DFT results

* elpasolite AlNaRb2F6 (space group Fm-3m), CB electrons: r2SCAN with spin–orbit coupling 300 K Seebeck coefficient when doped to 1e+18 carriers per cubic centimeter -403 uV/K, 300 K Seebeck coefficient when doped to 1e+19 carriers per cubic centimeter -212 uV/K, 300 K Seebeck coefficient when doped to 1e+20 carriers per cubic centimeter -68 uV/K
* Ta6Sr3Si4O26 (space group P-62m), CB electrons: r2SCAN with spin–orbit coupling 300 K Seebeck coefficient when doped to 1e+18 carriers per cubic centimeter -639 uV/K, 300 K Seebeck coefficient when doped to 1e+19 carriers per cubic centimeter -441 uV/K, 300 K Seebeck coefficient when doped to 1e+20 carriers per cubic centimeter -242 uV/K, 300 K Seebeck coefficient when doped to 1e+21 carriers per cubic centimeter -40 uV/K
* Cs2LiPO4 (space group Cmc21), holes: HSE06 with spin–orbit coupling (remark: The holes are so heavy that they may hop rather than move in bands, which the calculation assumes) 300 K Seebeck coefficient when doped to 1e+18 carriers per cubic centimeter 755 uV/K, 300 K Seebeck coefficient when doped to 1e+19 carriers per cubic centimeter 556 uV/K, 300 K Seebeck coefficient when doped to 1e+20 carriers per cubic centimeter 358 uV/K, 300 K Seebeck coefficient when doped to 1e+21 carriers per cubic centimeter 158 uV/K
* InCaBr3 (space group Cmcm), CB electrons: r2SCAN with spin–orbit coupling 300 K Seebeck coefficient when doped to 1e+18 carriers per cubic centimeter -417 uV/K, 300 K Seebeck coefficient when doped to 1e+19 carriers per cubic centimeter -230 uV/K, 300 K Seebeck coefficient when doped to 1e+20 carriers per cubic centimeter -121 uV/K, 300 K Seebeck coefficient when doped to 1e+21 carriers per cubic centimeter -79 uV/K